clean Ru(0001) surface, inhibitor layer of 1,3-diisopropylimidazol-2-ylidene (bound by IiPr → C9H15N2* + ½ H2), 1.57 nm² supercell
functional: RPBE//r2SCAN+rVV10
remark: r2SCAN+rVV10 missed its lab check on layers' densities and losses; its electronic state is in doubt
reaction energy per added molecule (from 1.9 to 2.5 per nm²): 3.03 eV

bare W(110), ordered monolayer of the carboxylic acid C7H6O2 (R-COOH → RCOO* + ½ H2, R = phenyl)
functional: rev-vdW-DF2
remark: not checked against measurements; a small difference, which magnifies errors
reaction energy per added molecule (on going from 4.04 to 4.72 per nm², negative if favourable): -2.8 eV